At the r²SCAN+rVV10 level, a neutral vacant Cd site (Va_{Cd}) in ordered Hg0.5Cd0.5Te0.2S0.8 (P21, no. 4) (Cd-rich limit) shows a ΔEf of 3.35 eV.